Calculations on a (110) slab of ordered ZnTe0.5Se0.5 in I-42d (outermost layer Zn, subsurface TeSe, from the bulk band edges) with r2SCAN+rVV10 yield an electron affinity χ of 3.8 eV.

With hybrid DFT (HSE06), we obtain for the (101) surface of MgZn2BeO4 in I-42m (ending in half a plane of Be over O, from the bulk band edges) an electron affinity χ of 3.3 eV.

With hybrid DFT (HSE06), we obtain for the (001) surface of ScAlO3 perovskite in Pnma (ending in 2 O over O, from the bulk band edges) an electron affinity χ of 1.1 eV.

With hybrid DFT (HSE06), we obtain for a (101) slab of AgAlTeSe in I2_12_12_1 (outermost layer Te, subsurface Al, from the bulk band edges) an electron affinity χ of 4.0 eV.